Calculated properties

ordered Sn0.75Si0.25O2 (P2) (+1% [100] uniaxial strain) was studied in rigid-ion Morse (force field), where its strain energy equals 0.813 meV per atom and its longitudinal stress in uniaxial tension (+) or compression (−) equals 2.390 GPa.
Within DFT-PBE, rock salt AgF (+1.5% (001) biaxial strain) is found to have a strain energy of 0.665 meV per atom and an average in-plane stress (σxx + σyy)/2 (tensile > 0) of 0.511 GPa.
BaSrZr2O6 (Pmm2) (+2.4% [001] uniaxial strain) was studied in rigid-ion Morse (force field) (remark: doubtful), where its strain energy equals 8.506 meV per atom and its longitudinal stress in uniaxial tension (+) or compression (−) equals 7.445 GPa.
NaInS2 (R-3m) (-1.2% (0001) biaxial strain) was studied in DFT (LDA), where its strain energy equals 2.549 meV per atom and its average in-plane stress (σxx + σyy)/2 (tensile > 0) equals -1.715 GPa.
BiSbSe3 (R3m) (-1% [11-20] uniaxial strain) was studied in DFT (LDA), where its strain energy equals 0.622 meV per atom and its longitudinal stress in uniaxial tension (+) or compression (−) equals -0.742 GPa.
Within CHGNet 0.3.0 (machine-learned potential), Cs2Ag4Cl4IBr (Pm) (-2.4% uniaxial strain along [001], other dimensions held) is found to have a strain energy of 0.401 meV per atom and a longitudinal stress in uniaxial tension (+) or compression (−) of -0.157 GPa.
Fe2PtPdNi4 (Pmmm) (+2% (001) biaxial strain) was studied in EAM (force field), where its strain energy equals 3.243 meV per atom and its average in-plane stress (σxx + σyy)/2 (tensile > 0) equals 1.947 GPa.
Within MACE-MPA-0+D3(BJ) (machine-learned potential), WMo2S6 (Cm) (+1.5% [010] uniaxial strain) is found to have a strain energy of 3.290 meV per atom and a longitudinal stress in uniaxial tension (+) or compression (−) of 3.927 GPa.
Within MACE-MPA-0 (machine-learned potential), AuCuSn8 (C222) (-1% [100] uniaxial strain) is found to have a strain energy of 0.299 meV per atom and a longitudinal stress in uniaxial tension (+) or compression (−) of -0.380 GPa.
Within DFT-PBE, cubic spinel CdIn2O4 (ε_biax = +2.4% in the (001) plane, all other strains zero) is found to have a strain energy of 12.63 meV per atom and an average in-plane stress (σxx + σyy)/2 (tensile > 0) of 5.819 GPa.
Cu2NF (P-4m2) (+1.5% (001) biaxial strain) was studied in PET-OMat-S (machine-learned potential), where its strain energy equals 2.099 meV per atom and its average in-plane stress (σxx + σyy)/2 (tensile > 0) equals 1.855 GPa.
Within LDA+U, ordered Mg0.5Zn0.5O (P3m1) (+1% (0001) biaxial strain) is found to have a strain energy of 1.121 meV per atom and an average in-plane stress (σxx + σyy)/2 (tensile > 0) of 1.860 GPa.
Within GFN1-xTB (tight binding), Ti2C (R-3m) (-0.5% biaxial strain in the (10-10) plane) is found to have a strain energy of 0.561 meV per atom and an average in-plane stress (σxx + σyy)/2 (tensile > 0) of -1.782 GPa.
Within DFT-PBEsol, K4ZnP2 (R-3m) (+3% (0001) biaxial strain) is found to have a strain energy of 7.163 meV per atom and an average in-plane stress (σxx + σyy)/2 (tensile > 0) of 1.086 GPa.
HfZr2O6 (C2) (-1.2% [100] uniaxial strain) was studied in PET-OMat-S (machine-learned potential), where its strain energy equals 0.347 meV per atom and its longitudinal stress in uniaxial tension (+) or compression (−) equals -0.351 GPa.
ZrSiC2 (P3m1) (-2% biaxial strain in the (0001) plane) was studied in DFT-PBE, where its strain energy equals 10.91 meV per atom and its average in-plane stress (σxx + σyy)/2 (tensile > 0) equals -6.591 GPa.